Calculated properties

Q: What does PBE+D3 give for tetragonal Cd$_2$STe (P-4m2)?
A: The modulus of rigidity (Hill average) is 13.02 GPa, the E$_{VRH}$ is 35.80 GPa, the C$_{11}$ is 72.76 GPa, the C$_{12}$ is 29.67 GPa and the C$_{13}$ is 42.17 GPa.

Task: estimate the PET-OMat-S (machine-learned potential) result for trigonal CoAg$_2$Cu$_5$ (P3m1).
Answer: modulus of rigidity (Hill average) 40.79 GPa, E$_{VRH}$ 110.5 GPa, C$_{11}$ 190.7 GPa, C$_{12}$ 114.2 GPa, C$_{13}$ 82.50 GPa and C$_{33}$ 205.2 GPa

Q: What does MACE-MPA-0 (machine-learned potential) give for cubic ZrOS (P2$_1$3)?
A: The modulus of rigidity (Hill average) is 51.81 GPa, the E$_{VRH}$ is 138.4 GPa, the C$_{11}$ is 204.1 GPa, the C$_{12}$ is 108.3 GPa, the C$_{44}$ is 54.59 GPa and the polycrystalline Poisson's ratio ν (Hill average) is 0.336.

Q: What does MACE-MPA-0 (machine-learned potential) give for orthorhombic GeSn$_2$SiO$_8$ (Cmm2)?
A: The modulus of rigidity (Hill average) is 115.8 GPa, the E$_{VRH}$ is 291.1 GPa, the polycrystalline Poisson's ratio ν (Hill average) is 0.257, the v$_L$ (polycrystal) is 7.634 km/s, the shear sound speed (polycrystalline) is 4.367 km/s and the Debye temperature derived from elastic moduli is 657.2 K.

Q: What does DFT-LDA give for ReO3-type WO$_3$?
A: The modulus of rigidity (Hill average) is 133.3 GPa, the E$_{VRH}$ is 341.2 GPa, the E − E(P6/mmm) is -4.56 meV per atom, the polycrystalline Poisson's ratio ν (Hill average) is 0.280 and the v$_L$ (polycrystal) is 7.858 km/s.

Task: estimate the SevenNet-0 (machine-learned potential) result for hexagonal VTa$_2$N$_3$ (P-6m2).
Answer: modulus of rigidity (Hill average) 120.9 GPa, E$_{VRH}$ 322.9 GPa, C$_{11}$ 532.4 GPa, C$_{12}$ 265.7 GPa, C$_{13}$ 163.6 GPa and C$_{33}$ 691.8 GPa

Task: estimate the MACE-MPA-0 (machine-learned potential) result for ZrPt7Si8 (Pm).
Answer: modulus of rigidity (Hill average) 50.94 GPa, E$_{VRH}$ 139.1 GPa, polycrystalline Poisson's ratio ν (Hill average) 0.365, v$_L$ (polycrystal) 4.653 km/s, shear sound speed (polycrystalline) 2.144 km/s and Debye temperature derived from elastic moduli 286.9 K

Task: estimate the rigid-ion Morse (force field) result for cubic SnO$_2$ (Fd-3m).
Answer: modulus of rigidity (Hill average) 14.17 GPa, E$_{VRH}$ 40.03 GPa, C$_{11}$ 85.95 GPa, C$_{12}$ 71.71 GPa and C$_{44}$ 22.39 GPa
Experimentally, SnO2 (P42/mnm) has a Young's modulus of 263 GPa (298 K). Experimentally, SnO2 (rutile, P42/mnm) has a shear modulus of 101.67 GPa (298 K, Hill average from single-crystal constants, ultrasonic pulse).